Simulation summary

DFT (PBEsol) gives B3 MgS a shear modulus (Hill average) of 18.23 GPa, a Young's modulus (Hill average) of 49.54 GPa, an elastic constant C11 of 71.26 GPa, an elastic constant C12 of 52.09 GPa, an elastic constant C44 of 27.99 GPa and a highest zone-centre vibration of the computed cell of 340.9 cm⁻¹.